First-principles data

r²SCAN gives Ga2Al4As5P (P3m1, trigonal) a GH of 46.05 GPa, a VRH-averaged elastic modulus E of 115.3 GPa, an elastic constant C11 of 145.6 GPa, an elastic constant C12 of 51.07 GPa and an elastic constant C13 of 34.46 GPa.

MACE-MPA-0 (machine-learned potential) predicts that Cu9Cd2Ge (P4/mmm, tetragonal) has a GH of 38.71 GPa, a VRH-averaged elastic modulus E of 104.2 GPa, an elastic constant C11 of 142.8 GPa, an elastic constant C12 of 98.10 GPa, an elastic constant C13 of 99.51 GPa and an elastic constant C33 of 137.4 GPa.

r²SCAN gives In3AlGa2As3Sb3 (P31m, trigonal) a GH of 30.51 GPa, a VRH-averaged elastic modulus E of 77.36 GPa, an elastic constant C11 of 100.9 GPa, an elastic constant C12 of 38.22 GPa and an elastic constant C13 of 25.66 GPa.

PET-OMat-S (machine-learned potential) gives FeCu2Al4 (R-3m, rhombohedral) (ordered R-3m structure with 50% unlike-atom pairs) a GH of 47.83 GPa, a VRH-averaged elastic modulus E of 125.6 GPa, an elastic constant C11 of 202.8 GPa, an elastic constant C12 of 95.57 GPa, an elastic constant C13 of 56.42 GPa and an elastic constant C33 of 189.8 GPa.

GFN1-xTB (tight binding) predicts that NiCu7 (I4/mmm) has a GH of 18.71 GPa, a VRH-averaged elastic modulus E of 51.79 GPa, an elastic constant C11 of 88.77 GPa, an elastic constant C12 of 69.72 GPa, an elastic constant C13 of 65.75 GPa and an elastic constant C33 of 88.75 GPa.

PET-OMat-S (machine-learned potential) predicts that Ni6CuAgIn4 (I4/mmm) has a GH of 23.19 GPa, a VRH-averaged elastic modulus E of 65.55 GPa, an elastic constant C11 of 204.8 GPa, an elastic constant C12 of 57.49 GPa, an elastic constant C13 of 109.2 GPa and an elastic constant C33 of 174.6 GPa.

MACE-MPA-0 (machine-learned potential) gives BaCa2Sn (Cmcm, orthorhombic) (remark: doubtful: it relaxed to a cell whose proportions differ from the given one's by over 8%) a GH of 12.99 GPa, a VRH-averaged elastic modulus E of 32.90 GPa, a Hill-averaged Poisson ratio of 0.267, a longitudinal sound velocity vl (polycrystalline) of 3.420 km s⁻¹, a polycrystalline transverse sound velocity of 1.929 km s⁻¹ and a Debye characteristic temperature from elastic data of 186.8 K.

SevenNet-0 (machine-learned potential) predicts that CuFeO2 (C2/m, monoclinic) (remark: doubtful) has a GH of 34.18 GPa, a VRH-averaged elastic modulus E of 94.50 GPa, a highest Gamma-point phonon wavenumber of the calculated cell of 541.5 cm-1, a Hill-averaged Poisson ratio of 0.382, a longitudinal sound velocity vl (polycrystalline) of 5.796 km s⁻¹ and a polycrystalline transverse sound velocity of 2.529 km s⁻¹.

PET-OMat-S (machine-learned potential) gives Mo2Co3Al (P4/mmm, tetragonal) a GH of 116.0 GPa, a VRH-averaged elastic modulus E of 296.1 GPa, an energy per atom referenced to the Cmmm structure of -66.74 meV per atom, a Hill-averaged Poisson ratio of 0.277, a longitudinal sound velocity vl (polycrystalline) of 6.541 km s⁻¹ and a polycrystalline transverse sound velocity of 3.634 km s⁻¹.

PET-MAD-S 1.6 (machine-learned potential) gives Sc4C2SbAs (P-6m2, hexagonal) a GH of 55.64 GPa, a VRH-averaged elastic modulus E of 139.5 GPa, an elastic constant C11 of 149.3 GPa, an elastic constant C12 of 71.35 GPa, an elastic constant C13 of 52.90 GPa and an elastic constant C33 of 198.9 GPa.

MACE-MPA-0 (machine-learned potential) gives IrRh2Fe3Pd2 (Fmmm, orthorhombic) a GH of 94.89 GPa, a VRH-averaged elastic modulus E of 245.3 GPa, a Hill-averaged Poisson ratio of 0.292, a longitudinal sound velocity vl (polycrystalline) of 5.307 km s⁻¹, a polycrystalline transverse sound velocity of 2.874 km s⁻¹ and a Debye characteristic temperature from elastic data of 395.6 K.

PET-MAD-S 1.6 (machine-learned potential) gives Ba2HfSTe2Se (Immm, orthorhombic) a GH of 25.27 GPa, a VRH-averaged elastic modulus E of 64.08 GPa, a Hill-averaged Poisson ratio of 0.268, a longitudinal sound velocity vl (polycrystalline) of 3.651 km s⁻¹, a polycrystalline transverse sound velocity of 2.056 km s⁻¹ and a Debye characteristic temperature from elastic data of 213.4 K.

PET-OMAD-S+D3(BJ) (machine-learned potential) gives Ba4AsTe2Br (I4/mmm, tetragonal) (keeping the Ba4SbTe2Br lattice) a GH of 17.37 GPa, a VRH-averaged elastic modulus E of 43.08 GPa, an elastic constant C11 of 73.57 GPa, an elastic constant C12 of 5.06 GPa, an elastic constant C13 of 6.76 GPa and an elastic constant C33 of 64.39 GPa.

LDA predicts that pyrite-type SiO2 has a GH of 241.9 GPa, a VRH-averaged elastic modulus E of 586.9 GPa, an elastic constant C11 of 685.9 GPa, an elastic constant C12 of 167.9 GPa and an elastic constant C44 of 231.2 GPa. When SiO2 (amorphous, fused quartz) is measured, the Young's modulus is 73 GPa. When SiO2 (amorphous, vitreous silica) is measured, the shear modulus is 31.3 GPa.

MACE-MPA-0 (machine-learned potential) gives Y3AsO6 (R-3, rhombohedral) a GH of 49.41 GPa, a VRH-averaged elastic modulus E of 131.8 GPa, an elastic constant C11 of 220.2 GPa, an elastic constant C12 of 97.71 GPa, an elastic constant C13 of 103.1 GPa and an elastic constant C33 of 154.8 GPa.

r²SCAN gives Cs2ScCl5 (P4/mmm, tetragonal) a GH of 7.92 GPa, a VRH-averaged elastic modulus E of 19.71 GPa, an elastic constant C11 of 21.26 GPa, an elastic constant C12 of 2.03 GPa and an elastic constant C13 of 7.47 GPa.

rigid-ion Morse (force field) gives MgCo2O3 (C2/m, monoclinic) a GH of 96.29 GPa, a VRH-averaged elastic modulus E of 241.1 GPa, a Hill-averaged Poisson ratio of 0.252, a longitudinal sound velocity vl (polycrystalline) of 7.256 km s⁻¹, a polycrystalline transverse sound velocity of 4.178 km s⁻¹ and a Debye characteristic temperature from elastic data of 651.2 K.

PET-OMat-S (machine-learned potential) predicts that WMo2Pt2 (I4mm, tetragonal) has a GH of 84.17 GPa, a VRH-averaged elastic modulus E of 227.8 GPa, an elastic constant C11 of 323.9 GPa, an elastic constant C12 of 252.4 GPa, an elastic constant C13 of 193.3 GPa and an elastic constant C33 of 399.4 GPa.

PET-MAD-S 1.6 (machine-learned potential) gives Pb2CdSnSe4 (Cmmm, orthorhombic) a GH of 23.79 GPa, a VRH-averaged elastic modulus E of 61.79 GPa, a Hill-averaged Poisson ratio of 0.299, a longitudinal sound velocity vl (polycrystalline) of 3.377 km s⁻¹, a polycrystalline transverse sound velocity of 1.810 km s⁻¹ and a Debye characteristic temperature from elastic data of 199.4 K.

PET-OMat-S (machine-learned potential) predicts that In2Ga3As4Sb (R3m, rhombohedral) has a GH of 27.71 GPa, a VRH-averaged elastic modulus E of 70.17 GPa, an elastic constant C11 of 90.96 GPa, an elastic constant C12 of 31.98 GPa, an elastic constant C13 of 25.82 GPa and an elastic constant C33 of 101.4 GPa.

PET-OMAD-S (machine-learned potential) predicts that PtPdAgIn (Pmmm, orthorhombic) has a GH of 53.83 GPa, a VRH-averaged elastic modulus E of 144.9 GPa, a Hill-averaged Poisson ratio of 0.346, a longitudinal sound velocity vl (polycrystalline) of 4.130 km s⁻¹, a polycrystalline transverse sound velocity of 2.003 km s⁻¹ and a Debye characteristic temperature from elastic data of 264.8 K.

rev-vdW-DF2 gives ScSeCl (Pmmn, orthorhombic) (keeping the ScSCl lattice) a GH of 23.38 GPa, a VRH-averaged elastic modulus E of 60.18 GPa and a Hill-averaged Poisson ratio of 0.287.

MACE-MPA-0 (machine-learned potential) predicts that TiMoPdSi3 (Amm2, orthorhombic) has a GH of 60.55 GPa, a VRH-averaged elastic modulus E of 158.8 GPa, a Hill-averaged Poisson ratio of 0.312, a longitudinal sound velocity vl (polycrystalline) of 5.973 km s⁻¹, a polycrystalline transverse sound velocity of 3.124 km s⁻¹ and a Debye characteristic temperature from elastic data of 422.6 K.

PET-OMat-S (machine-learned potential) gives Nb3PbC (Cmcm, orthorhombic) a GH of 54.69 GPa, a VRH-averaged elastic modulus E of 145.3 GPa, a Hill-averaged Poisson ratio of 0.328, a longitudinal sound velocity vl (polycrystalline) of 4.733 km s⁻¹, a polycrystalline transverse sound velocity of 2.394 km s⁻¹ and a Debye characteristic temperature from elastic data of 308.8 K.

MACE-MPA-0 (machine-learned potential) predicts that CsCoBr3 (P63/mmc) has a GH of 5.44 GPa, a VRH-averaged elastic modulus E of 13.99 GPa, an elastic constant C11 of 18.86 GPa, an elastic constant C12 of 6.03 GPa, an elastic constant C13 of 4.57 GPa and an elastic constant C33 of 31.91 GPa.

PET-OMat-S (machine-learned potential) gives CaMg2CdTe3Se (Cmcm, orthorhombic) a GH of 25.24 GPa, a VRH-averaged elastic modulus E of 63.78 GPa, a highest Gamma-point phonon wavenumber of the calculated cell of 247.0 cm-1, a ΔE relative to the Immm configuration of 0.619 meV per atom, a Hill-averaged Poisson ratio of 0.263 and a longitudinal sound velocity vl (polycrystalline) of 3.966 km s⁻¹.

r²SCAN predicts that Sr2LuAsO6 (C2/m, monoclinic) has a GH of 52.01 GPa, a VRH-averaged elastic modulus E of 141.3 GPa, a Hill-averaged Poisson ratio of 0.359, a longitudinal sound velocity vl (polycrystalline) of 5.879 km s⁻¹ and a polycrystalline transverse sound velocity of 2.761 km s⁻¹.

r²SCAN predicts that InGa3N4 (R3m) (on the lattice of InAl3N4) has a GH of 86.79 GPa, a VRH-averaged elastic modulus E of 231.6 GPa, an elastic constant C11 of 376.2 GPa, an elastic constant C12 of 164.9 GPa and an elastic constant C13 of 142.2 GPa.

MACE-MPA-0 (machine-learned potential) gives Mo4Pd3Pt (Fmm2, orthorhombic) a GH of 92.68 GPa, a VRH-averaged elastic modulus E of 245.8 GPa, a Hill-averaged Poisson ratio of 0.326, a longitudinal sound velocity vl (polycrystalline) of 5.414 km s⁻¹, a polycrystalline transverse sound velocity of 2.751 km s⁻¹ and a Debye characteristic temperature from elastic data of 370.4 K.

SevenNet-l3i5+D3(BJ) (machine-learned potential) gives Bi4As2Te3 (P-3m1, trigonal) a GH of 19.05 GPa, a VRH-averaged elastic modulus E of 50.26 GPa, an elastic constant C11 of 72.01 GPa, an elastic constant C12 of 27.44 GPa, an elastic constant C13 of 38.06 GPa and an elastic constant C33 of 65.95 GPa.

SevenNet-0 (machine-learned potential) predicts that Ba2Cu2Cd2Te5 (C2/m, monoclinic) has a GH of 10.58 GPa, a VRH-averaged elastic modulus E of 28.47 GPa, a Hill-averaged Poisson ratio of 0.346, a longitudinal sound velocity vl (polycrystalline) of 2.771 km s⁻¹, a polycrystalline transverse sound velocity of 1.346 km s⁻¹ and a Debye characteristic temperature from elastic data of 140.8 K.

PET-OMat-S (machine-learned potential) gives NbMoSi2C4 (P3m1, trigonal) (ordered P3m1 structure with 30% unlike-atom pairs) a GH of 66.72 GPa, a VRH-averaged elastic modulus E of 179.5 GPa, an elastic constant C11 of 310.2 GPa, an elastic constant C12 of 117.4 GPa, an elastic constant C13 of 126.5 GPa and an elastic constant C33 of 389.5 GPa.